Simulation summary

HSE06+D3 gives CdCl2-type CdBr2 in R-3m an E_f of -0.99 eV atom⁻¹. Experimentally, it has a formation enthalpy of -316 kJ/mol (298 K).

r2SCAN gives Ni2O4Sc in I4_1/a an E_f of -2.05 eV atom⁻¹.

r2SCAN predicts that calcium titanate in P2_1/c has an E_f of -3.37 eV atom⁻¹. Experiment gives CaTiO3 (Pnma) a formation enthalpy of -397.4 kcal/mol, or -3.447 eV/atom.

r²SCAN+U predicts that F4NiRb in P-62m has an E_f of -2.33 eV atom⁻¹.